* pristine Ag(111), ordered monolayer of the carboxylic acid C12H22O2 (R-COOH → RCOO* + ½ H2, R = undec-10-enyl), coverage 5.56 molecules nm⁻², 2 per surface cell: rev-vdW-DF2 number of gauche defects in the tails 0 per cell, average number of molecule–surface bonds 2.5 per molecule, average O–Ag bond length (molecule–surface) 2.32 angstrom
* CH3CH(CH3)CH3 on the Al-terminated (110) surface of D0₂₃ ZrAl3: RPBE//rev-vdW-DF2 (remark: the same calculation in rev-vdW-DF2 missed its lab check) Ead (negative = bound) 0.14 eV, energy of formation from CH4(g) and H2(g) 2.51 eV
* monoclinic HfO2 (P21/c), P on O's site, threefold O site, charge +1, P relaxed off the site, like an interstitial beside a vacancy: DFT (r2SCAN) interatomic distance from P to its 2nd nearest O among the neighbours of P and of its original site 2.57 angstrom, P–O bond-stretching force constant k (2nd closest O among the neighbours of P and of its original site) 1.2 eV/Å², P–O distance for the 3rd nearest O atom among the neighbors of P and of its initial site 3.07 angstrom, P–O stretching force constant for the 3rd nearest O among the neighbors of P and of its initial site 1.5 eV/Å², interatomic distance between P and the 4th nearest of the oxygen atoms neighboring it or its starting position 3.22 angstrom, longitudinal spring constant between phosphorus and its 4th nearest oxygen atom among the neighbors of its relaxed and initial positions 0.6 eV/Å²
* (0001) surface of β-Si3N4 bearing 6.0 F and 6.0 NH per nm², recoil ejection of H from the surface, kick 25° from the outward normal at a random open azimuth to the H atom, which has 1 H-N bond to the surface and lies 0.45 Å below the highest atom, 1.50 nm² cell at 0 K, one trajectory after a recoil of 5.845 eV: r²SCAN molecular dynamics E_kin,⊥ of the H atom at 2.02 fs 2.55 eV, E_kin,⊥ of the H atom at 5.49 fs 0.35 eV, E_kin,⊥ of the H atom at 42.12 fs 0.23 eV, E_kin,⊥ of the H atom at 49.06 fs 0.36 eV, E_kin,⊥ of the H atom at 54.45 fs 0.37 eV, E_kin,⊥ of the H atom at 60.73 fs 0.36 eV
* amorphous Nb2O5, reaction Nb-O + H2S → Nb-SH + H-O of one molecule with one Nb-O bond, at one 2.01 Å bond picked as typical, with the attacked Nb bonded to 5 O, and the leaving O to 2 Nb at an angle of 141° to the bond: r²SCAN+rVV10 (remark: this method missed its lab check on reaction energies; a learned potential made the glass; the search is unsure in glasses with a metal; the attacked bond doesn't fully break) Gibbs free energy of reaction at 25 °C with each gas at 1 bar 1.40 eV, Gibbs free energy of reaction at 400 °C with each gas at 1 bar 1.99 eV, Gibbs free energy of reaction at 900 °C with each gas at 1 bar 2.72 eV
* baddeleyite (ZrO2), pair made of a Ga atom occupying a Zr lattice site and a F interstitial, ground-state structure at each charge state q: hybrid DFT (HSE06) (remark: not checked against measurements) shift of the defect formation energy on -1.5% hydrostatic volume change, q = -2, Fermi level pinned at the valence band maximum -36 meV, shift of the defect formation energy on +1.5% hydrostatic volume change, q = -2, Fermi level pinned at the valence band maximum 63 meV, formation energy at -2% (001) biaxial strain relative to the unstrained crystal, charge state -2, Fermi level at the valence band maximum -33 meV, formation energy at +2% (001) biaxial strain relative to the unstrained crystal, charge state -2, Fermi level at the valence band maximum 122 meV, change in defect formation energy at -1% strain under uniaxial stress along [100], charge state -2, Fermi level at the VBM -56 meV, change in defect formation energy at +1% strain under uniaxial stress along [100], charge state -2, Fermi level at the VBM 67 meV
* interstitial O atom in the vicinity of the a-HfO2/a-In3GaZn2O8 interface, a-In3GaZn2O8, 0.5 Å from interface 2, neighbours 1 Hf + 1 O + 2 Zn at q = 0, 2 Hf + 1 Zn at q = -2: hybrid DFT (HSE06) (remark: one site in one model; the defect moves or rebonds away from this site) net spin magnetic moment in charge state -1 1 μ_B, nearest-neighbor distance of the O atom, to Zn, charge state -1 1.983 angstrom, IAO charge on the oxygen atom (q = -1) -0.87 e, highest Hirshfeld atomic spin density, on O, q = -1 0.61 μ_B
* polar orthorhombic (Pca21) Hf0.25Zr0.75O2 with Sr on 6.25% of the cation sites and compensating vacancies on 3.12% of the O sites, stress-free, one quasi-random Zr23Hf7Sr2O62 cell, single domain, axis 1 the long one and 3 along the polarization as counted from fluorite: DFT (LDA) (remark: not checked against measurements) elastic tensor component C44 83 GPa, elastic tensor component C55 78 GPa, elastic tensor component C66 105 GPa
* the first transition state in the aqueous cleavage of the Si-O bond of SiF3-OPO(OH)2 (a cluster model of phosphosilicate glass) by H3PO4, 3 further explicit waters, etchant at 1 mol/L, associative path; at this point: Si-O forms: B3LYP-D4/C-PCM r(Si–O_leaving) 1.611 angstrom, magnitude of the imaginary frequency ν‡ 139 cm^-1, Si···O distance for the bond being formed 2.323 angstrom, ∠(forming bond, bond to LG) 85 °
* the reaction Al(N(CH3)2)3* + RuF5* → Al(N(CH3)2)3F* + RuF4* on Al/Ru-terminated RuAl(110): harmonic transition-state theory on RPBE//rev-vdW-DF2 (remark: the barrier may be far too high, as the top wasn't joined to the reactant; no saddle, as the path falls straight to the products; further bonds break past the saddle) lg(kf/s⁻¹) at 200 °C, site-normalised, unit coverages 9.0, lg(kf/s⁻¹) at 300 °C, site-normalised, unit coverages 9.8, lg(kf/s⁻¹) at 400 °C, site-normalised, unit coverages 10.3, base-10 logarithm of the per-site reverse rate constant in s⁻¹ at 300 °C and unit coverages 0.7
* zinc-blende GaAs (F-43m), W on Ga's site, in its lowest form at each charge: hybrid DFT (HSE06) (remark: the spin is unsure; one charge would lose its carrier to a band) (0/-1) charge transition level above the VBM 1.33 eV, dε(0/-1)/dP, referenced to the VBM -3 meV/GPa, pressure coefficient of EC − ε(0/-1) 120 meV/GPa
* 3C-SiC (F-43m), Zn on Si's site, 3C polytype, charge 0, spin 1, about C3v symmetry: PBEsol on HSE06 geometries total carbon spin population 1.69 electrons, total silicon spin population 0.16 electrons, total zinc spin population 0.15 electrons
* vacancy-compensated, anion-doped Pca2₁ HfO2 with C on 1.56% of anion sites and 1.56% of O sites empty, zero stress, Hf32CO62 supercell, homogeneous polarization switching via the tetragonal phase: r²SCAN+rVV10 mean anion displacement between the two polarization states, relative to the cations 0.507 angstrom, effective anion charge averaged over the switching path -1.99 e
* first-order saddle point on the gas-phase ligand-exchange pathway from NbHCl4 + SiH4 to NbH2Cl3 + SiH3Cl, singlet pathway: ωB97X-D3(BJ) incipient Si–Cl bond distance 2.30 angstrom, forming-bond Si-Cl Mayer BO 0.66
* HfZrO4 (hafnium zirconium oxide) (Pc, no. 7), pair made of a C atom occupying an O lattice site and a Sc atom occupying a Hf lattice site, polar orthorhombic phase, Hf and Zr in alternate (001) planes, charge -1, at a 3-fold site of O, C1 symmetry, local vibrational mode: the only one, mainly a stretch of O-C: HSE06 at r²SCAN's lattice (remark: its lab check passed, but had no case like this; may lie within the host's longitudinal optical band) harmonic vibrational wavenumber 879 cm^-1
* VSi2 (P6222), free-standing 1.48 nm thick (0001) film, 7 atomic layers, 300 K, current along [11-20]: RPBE on rescaled r²SCAN geometries (remark: not checked against measurements) ballistic conductance per unit width at E − EF = -0.2 eV 6.50 G₀/nm, ballistic conductance per unit width at E − EF = -0.1 eV 6.14 G₀/nm, ballistic conductance per unit width at E − EF = +0.1 eV 6.19 G₀/nm, ballistic conductance per unit width at E − EF = +0.2 eV 6.16 G₀/nm
* hexagonal Re (P63/mmc, no. 194), free-standing 0.46 nm diameter [0001] nanowire, 5 atoms per period: RPBE on rescaled r²SCAN geometries (remark: not checked against measurements; the relaxation wasn't fully converged) energy per atom relative to the bulk crystal at 0 K 2.720 eV atom⁻¹, excess energy normalized by the nominal surface area at 0 K 3.34 J/m^2
* orthorhombic NiSi (nickel silicide) (Pnma, no. 62), randomly placed Ru atoms on Ni sites, concentration 6% on the nickel sublattice, 3.1 per 100 sites overall, frozen ions, orientationally averaged: PBEsol + Kubo-Greenwood residual electrical resistivity 30.6 μΩ-cm, residual resistivity per unit defect concentration 9.8 μΩ cm per % of sites
* zinc-blende SiGe (F-43m), Hg on Si's site, an ordered alloy, charge +1, spin 3/2, about Td symmetry, nucleus: Si with 4 Ge at 2.40 Å, 6.8 Å from the atom with the most spin, mean of 12 alike, the lower in isotropic coupling's size of 2 such: DD-PBE0 on HSE06 geometries (remark: the ground state is unsure; probably depends on the cell's size; sensitive to the k-mesh; the isotropic part lacks core polarization) isotropic hyperfine constant a(²⁹Si) 0.30 MHz, anisotropic HF interaction constant b for ²⁹Si (defined by A∥ = a + 2b) -0.16 MHz
* bare anatase TiO2(101), intact adsorbed HNMe2, coverage 0.86 per nm²: r²SCAN on r²SCAN+rVV10 geometries ΔVL on adsorption with respect to the adsorbate-free substrate -0.83 eV
* N2O* → N2* + O* on Rh(111) precovered with 9.9 O/nm², A = 1.01 nm²: optB88-vdW//rev-vdW-DF2 (remark: the same calculation in rev-vdW-DF2 missed its lab check on clean surfaces' barriers; the layer rearranges into a higher form than its reference, and a lower one may exist; the barrier may be far too high, as the path may not begin at the reactant's lowest pose; the search may have missed a lower arrangement of the layer) Ea of the reverse step, with the products adsorbed apart as the reference 2.31 eV
* wurtzite ZnO with In on 12.5% of the cation sites and compensating vacancies on 6.25% of the cation sites, stress-free, one quasi-random Zn39In6O48 cell, uniform polarization reversal through the layered hexagonal structure: DFT-PBEsol (remark: not checked against measurements) ferroelectric switching barrier 64.6 meV per formula unit, energy difference between the reversed and initial states at fixed dopant positions 7.4 meV per formula unit, ½ΔP on switching, c-axis component 68.0 μC/cm2
* gas-phase reaction SiH(CH3)3 + CH3SH → Si(CH3)3(SCH3) + H2: r²SCAN-D4//ωB97X-D3(BJ) (remark: the same calculation in ωB97M-V missed its lab check on activation energies) enthalpy of activation at 298 K (singlet pathway, from separated reactants) 159.2 kJ mol⁻¹
* 2L WSi2N4 (parallel, AbBcBbA BcCaCcB), biaxial strain of -2%, stacking sequence read from the bottom up, capital letters denote anions: HSE06 on r²SCAN+rVV10 geometries (remark: not checked against measurements) site-averaged interlayer electrostatic potential difference φ_upper − φ_lower 99.8 mV
* polar orthorhombic (Pca21) HfO2 with Gd on 12.5% of the cation sites and compensating vacancies on 3.12% of the O sites, (001) film at 0% biaxial strain, one quasi-random Hf28Gd4O62 cell, uniform polarization reversal with the polar and spacer layers swapping roles: DFT (r2SCAN) (remark: the same calculation in r2SCAN+rVV10 missed its lab check; real films switch at far lower fields) theoretical intrinsic coercivity from the steepest slope of the polarization-reversal path, forward 9.7 MV/cm, intrinsic coercive field from the maximum slope of the switching path, backward 2.3 MV/cm
* pre-reactive complex for the protonolysis reaction Al(CH3)3 + CH3CH2OH → Al(CH3CH2O)(CH3)2 + CH4 in the gas phase, S = 0: r²SCAN-D4//ωB97X-D3(BJ) (remark: not checked against measurements) ΔH(298 K) relative to separated reactants -84.5 kJ mol⁻¹
* hydroxylated cubic bixbyite In2O3(111) (3.4 bridging OH/nm²), surface O atom (bonded to H and 3 In; 0.9 Å below the adsorbate-free surface's top heavy atom) beside reacted HBr (split into Br (on In) and H (on O)), adsorbate coverage of 0.56 per nm²: PBEsol ΔSCF on r²SCAN+rVV10 geometries (remark: its lab check passed, but had no case like this; other products may be lower) O 1s binding energy (referenced to the vacuum level of the adsorbate-free surface, calibrated to one measured line) 536.24 eV, XPS chemical shift of O 1s from the substrate component 2.18 eV
* dehydrated amorphous SiO2 with strained, exposed Si sites and 1.4 free OH/nm², surface Si atom (bonded to 4 O, and to N of the adsorbate; 1.5 Å below the adsorbate-free surface's top heavy atom) beside intact adsorbed (3-aminopropyl)triethoxysilane, adsorbate coverage of 0.69 per nm²: HSE06 ΔSCF on r²SCAN+rVV10 geometries (remark: its lab check passed, but had no case like this; one small patch, and a learned potential made the glass; the surface is metastable, as it has a lower form) Si 2p3/2 binding energy (referenced to the vacuum level of the adsorbate-free surface, calibrated to one measured line) 109.23 eV, XPS chemical shift of Si 2p3/2 from the substrate component 0.38 eV
* α-Al2O3 (0001) (hydroxylated, bridging OH: 15.3 nm⁻²), C atom (in a molecule with no bond to the surface; bonded to 3 H and C; one of 4 alike) of intact adsorbed Hf(NEtMe)4, adsorbate coverage of 0.73 per nm²: HSE06 ΔSCF on r²SCAN+rVV10 geometries (remark: its lab check passed, but had no case like this) C 1s binding energy (referenced to the vacuum level of the adsorbate-free surface, calibrated to one measured line) 289.73 eV
* the gas-phase protolysis PtF6 + HI → PtF5I + HF: transition-state theory with Eckart tunneling on CCSD(T)//ωB97X-D3(BJ) (remark: the same calculation in ωB97M-V missed its lab check on rates; in ωB97M-V at 300 °C it's limited by collisions, so only an upper bound; one step's saddle wasn't found in DFT; overstated, as the saddle lies below the reactants; strong spin-orbit coupling is left out; its basis overbinds saddles with such heavy atoms, so the barrier is probably too low) base-10 logarithm of the limiting high-pressure rate constant k∞ in cm³ molecule⁻¹ s⁻¹ at 100 °C -9.6, base-10 logarithm of the limiting high-pressure rate constant k∞ in cm³ molecule⁻¹ s⁻¹ at 200 °C -9.6, base-10 logarithm of the limiting high-pressure rate constant k∞ in cm³ molecule⁻¹ s⁻¹ at 300 °C -9.5, base-10 logarithm of the limiting high-pressure rate constant k∞ in cm³ molecule⁻¹ s⁻¹ at 400 °C -9.5
* hexagonal MoP (molybdenum phosphide) (P-6m2, no. 187), Bi atom occupying a Mo lattice site, chemical-potential range limited by precipitation of the pure elements or by vacancies forming spontaneously, without other compounds as competing phases: optB86b-vdW on r²SCAN geometries (remark: not checked against measurements) dissolution energy of Bi from bulk Bi (Mo-rich) 5.79 eV, dissolution energy of Bi from bulk Bi (P-rich) 4.42 eV
* gaseous WO2(OtBu)2⁺, doublet, cation of: bis(tert-butoxo)dioxotungsten: ωB97X-D3(BJ) shortest centre–ligand W–O bond distance 1.683 angstrom, center-to-ligand d_max(W–O) 1.874 angstrom, smallest O–W–O bond angle 102 °, maximum O-W-O angle 111 °